HSEsol gives trigonal WTeMoO9 [P3m1, No. 156] a calculated band gap of 2.5 eV.
PBE+D3(BJ) predicts that a neutral P antisite on the Al site (next to 1 N) in trigonal GaAl3N3P [P3m1, No. 156] (32-atom cell) has a density of states within about 0.4 eV of the Fermi level of 0.035 states/eV per atom.